DFT results

crystal & functional & surface energy γ [J m-2] & distance to the nearest phase boundary [eV] & segregation energy E_seg [eV] \\
\hline
Sn incorporated in Si(001) at ε = +1% under H exposure with Δμ(H) = −0.38 eV & LDA & 0.687 & 0.17 & -0.164 \\